First-principles data

| Crystal | Symmetry | System | Theory | Specific surface energy [J m-2] |
|---|---|---|---|---|
| orthorhombic nickel monogermanide(001) slab | No. 62 | film thickness 11.5 Å | DFT (r2SCAN) | 1.58 |